RuAgF4 (space group P21/c, monoclinic) was studied in r2SCAN+rVV10, where its formation enthalpy equals -1.65 eV atom⁻¹.

Within r2SCAN+rVV10, Dy4O4(BO3)Cl (space group P21/c) is found to have a volume per atom of 13.8 A^3/atom.

RbK4Cl5 (space group Pmmm) was studied in r2SCAN+rVV10, where its volume per atom equals 34.7 A^3/atom.

Within r2SCAN+U, double perovskite Ti2MnCaO6 (space group P42mc, tetragonal) is found to have a volume per atom of 10.8 A^3/atom.

Within r²SCAN, Sc3BN (space group Cmcm, orthorhombic) is found to have a volume per atom of 14.7 A^3/atom.

Within r²SCAN, MnBaAs2 (space group Amm2, orthorhombic) is found to have a volume per atom of 26.2 A^3/atom.

Mn5SrO6 (space group P31m, trigonal) was studied in PBE+U, where its net magnetic moment μ equals 0.00 μ_B/atom.

Within HSE, Hf2SiS6 (space group P-31m, trigonal) is found to have a calculated minimum direct band gap of 1.65 eV.